{"formula": "AgIrPt₄Al₈", "sg": "P2/m", "xc": "optPBE-vdW", "E_form [eV per atom]": -0.8}